DFT results

We ran LAK ΔSCF on r²SCAN geometries on a Ga atom (neighbours O at 1.79, 1.81, 1.89 and 1.92 Å; nearest metal Zn at 2.66 Å) in amorphous In-Ga-Zn oxide (In:Ga:Zn = 5:1:6) (defect-free, quenched sample 6) (remark: not checked against measurements; a learned potential made the glass) and found that its XPS chemical shift ΔE$_b$ of the Ga 2p level relative to its mean in the defect-free film is -0.21 eV. We ran LAK ΔSCF on r²SCAN geometries on a Ga atom (neighbours O at 1.80, 1.81, 1.89 and 1.90 Å; nearest metal Ga at 3.02 Å; 3.24 Å from the defect) at interstitial H (charge +1; as a hydroxyl; nearest metals Ga at 2.6 Å, In at 2.7 Å, In at 2.7 Å, Zn at 3.2 Å and Ga at 3.2 Å) in amorphous indium gallium zinc oxide with an atomic ratio of In:Ga:Zn = 2:3:1 (remark: not checked against measurements; a learned potential made the glass; includes a lasting rearrangement of the glass; without the cell's charged background, about 0.2 eV higher per unit of positive charge) and found that its XPS chemical shift ΔE$_b$ of the Ga 2p level relative to its mean in the defect-free film is 0.66 eV. When a Ga atom (with a share of the trapped electrons; neighbours O at 1.87, 1.92 and 1.93 Å; nearest metal Ga at 2.50 Å; 1.6 Å from the defect) at an O vacancy with one H 2.2 Å away (charge -1; as H on metal; the missing O was bonded to 3 Ga; the metals nearest to the vacant site are Ga at 1.6 Å, Ga at 1.6 Å, Ga at 2.5 Å, Ga at 3.2 Å and Ga at 3.3 Å) in amorphous indium gallium zinc oxide with an atomic ratio of In:Ga:Zn = 1:3:2 is calculated with r²SCAN ΔSCF (remark: not checked against measurements; a learned potential made the glass; metals trap two of the electrons, and in HSE06 such forms are almost never as stable as charge +1; without the cell's charged background, about 0.2 eV higher per unit of positive charge), the XPS chemical shift ΔE$_b$ of the Ga 2p level relative to its mean in the defect-free film is 0.04 eV. We ran HSE06 ΔSCF on a Ga atom (bonded to 3 N at 1.96 to 2.01 Å; 1.9 Å from the defect's centre; 1.6 Å into the Al0.25Ga0.75N from the interface at the Ga face (0001) of GaN) at an N vacancy (charge 0; spin moment 1 μB; 1.0 Å into the Al0.25Ga0.75N from the interface at the Ga face (0001) of GaN) in a stack of pseudomorphic Al0.25Ga0.75N on GaN(0001) (remark: atoms' shifts narrowly missed their lab check; one small model of the interface; the alloy is an ordered stand-in; the mean of any spin-split line; includes this model's interface dipole) and found that its shift in the gallium 2p core-electron binding energy from its mean inside the pristine GaN is -0.11 eV. When a Ga atom (with a share of the trapped electrons; neighbours O at 1.88, 1.96 and 2.01 Å; nearest metal Ga at 2.50 Å; 3.27 Å from the defect) at interstitial H (charge -1; as a hydroxyl; nearest metals Ga at 2.4 Å, Ga at 2.4 Å, Ga at 2.5 Å, Ga at 3.0 Å and Ga at 3.2 Å) in amorphous Ga$_2$O$_3$ is calculated with LAK ΔSCF on r²SCAN geometries (remark: not checked against measurements; a learned potential made the glass; metals trap two of the electrons; without the cell's charged background, about 0.2 eV higher per unit of positive charge), the XPS chemical shift ΔE$_b$ of the Ga 2p level relative to its mean in the defect-free film is -0.73 eV. We ran LAK ΔSCF on r²SCAN geometries on a Ga atom (with a share of the trapped electrons; neighbours O at 1.87, 1.91 and 1.94 Å; nearest metal Ga at 2.47 Å; 1.45 Å from the defect) at an O vacancy (charge 0; the missing O was bonded to 3 Ga; nearest metals Ga at 1.4 Å, Ga at 1.7 Å, Ga at 2.1 Å, Ga at 3.1 Å and Ga at 3.6 Å) in amorphous In-Ga oxide (In:Ga = 1:5) (remark: not checked against measurements; a learned potential made the glass) and found that its XPS chemical shift ΔE$_b$ of the Ga 2p level relative to its mean in the defect-free film is -0.06 eV. We ran r²SCAN ΔSCF on a Ga atom (with a share of the trapped electrons; neighbours O at 1.86, 1.95 and 2.01 Å; nearest metal Zn at 2.42 Å; 1.7 Å from the defect) at an O vacancy with one H 2.3 Å away (charge -1; as H on metal; the missing O was bonded to 2 Ga and 1 Zn; the metals nearest to the vacant site are Zn at 1.2 Å, Ga at 1.7 Å, Ga at 2.5 Å, Ga at 3.0 Å and Ga at 3.1 Å) in amorphous Ga-Zn oxide (Ga:Zn = 2:1) (remark: not checked against measurements; a learned potential made the glass; metals trap two of the electrons; without the cell's charged background, about 0.2 eV higher per unit of positive charge) and found that its XPS chemical shift ΔE$_b$ of the Ga 2p level relative to its mean in the defect-free film is -0.62 eV. When a Ga atom (with a share of the trapped electrons; neighbours O at 1.85, 1.93 and 2.02 Å; nearest metal Ga at 2.47 Å; 1.75 Å from the defect) at an O vacancy holding one H (charge -1; as H on metal; the missing O was bonded to 2 Ga; nearest metals Ga at 1.4 Å, Ga at 1.7 Å, Ga at 2.6 Å, In at 2.9 Å and In at 3.5 Å) in amorphous In-Ga-O with In:Ga = 1:2 is calculated with r²SCAN ΔSCF (remark: not checked against measurements; a learned potential made the glass; metals trap two of the electrons, and in HSE06 such forms are almost never as stable as charge +1; without the cell's charged background, about 0.2 eV higher per unit of positive charge), the XPS chemical shift ΔE$_b$ of the Ga 2p level relative to its mean in the defect-free film is -0.52 eV. When a Mo substitutional on In complexed with a Ga substitutional on In (Mo$_\text{In}$–Ga$_\text{In}$) in cubic In$_2$O$_3$ (charge +3, on the In site with 6 O at 2.13 to 2.23 Å, atom: Ga with 5 O at 1.94 to 2.06 Å, part of the defect) is calculated with r²SCAN ΔSCF (remark: such values missed their lab check, which had only other elements), the ΔE$_B$(Ga 2p) relative to Ga_In (q = 0) is 1.09 eV, the initial-state term of ΔE$_B$(Ga 2p) (reference: Ga on the In site, defect charge 0) is 1.12 eV and the final-state contribution to the Ga 2p core-level shift relative to Ga on the In site in charge state 0 is -0.03 eV. When a Ga atom (bonded to 6 O at 1.88 to 2.11 Å; bonded to the added O; 5.4 Å into the amorphous InGaZnO4 from the interface) at interstitial O (charge -2; 6.4 Å into the amorphous InGaZnO4 from the interface) in a stack of all-amorphous Al$_2$O$_3$-on-InGaZnO$_4$ stack is calculated with PBEsol ΔSCF on HSE06 geometries (remark: atoms' shifts narrowly missed their lab check; one small model of the interface; includes a wider rearrangement of the stack), the Ga 2p core-level shift (CLS) referenced to the same atom in the defect-free cell is -0.73 eV, the contribution of initial-state effects to the gallium 2p XPS shift compared with the same atom without the defect is -0.80 eV and the final-state (screening) contribution to the Ga 2p binding energy shift relative to the same atom in the defect-free structure is 0.07 eV. When the nearest metal to an H on metal at an O vacancy holding two H (charge 0) in amorphous indium gallium zinc oxide with an atomic ratio of In:Ga:Zn = 1:1:4 is calculated with LAK ΔSCF on r²SCAN geometries (remark: not checked against measurements; a learned potential made the glass; some sites include a lasting rearrangement of the glass), the Ga 2p BE shift vs. the defect-free film's Ga mean (average of 4 Ga sites) is 0.18 eV, the Ga 2p XPS binding-energy shift from the element's average in the defect-free film (lowest of 4 sites occupied by Ga) is -0.15 eV, the Ga 2p binding energy minus its mean over Ga atoms in the defect-free film, highest of 4 sites where the atom in question is Ga is 0.43 eV, the Ga 2p binding energy shift scatter (1σ, 4 sites where the selected atom is Ga) is 0.26 eV, the Zn 2p BE shift vs. the defect-free film's Zn mean (average of 7 Zn sites) is 0.22 eV and the Zn 2p XPS binding-energy shift from the element's average in the defect-free film (lowest of 7 sites occupied by Zn) is -0.22 eV. When an Y substitutional on Ga (Y$_\text{Ga}$) in zinc-blende GaP (space group F$\bar{4}$3m) (charge 0, atom: Ga with 4 P at 2.36 Å, 5.4 Å from the defect) is calculated with HSE06 ΔSCF on r²SCAN geometries (remark: such values missed their lab check, which had only other elements; one k-point can split like atoms by about 0.3 eV), the Ga 2p XPS chemical shift relative to the defect-free host is 0.03 eV.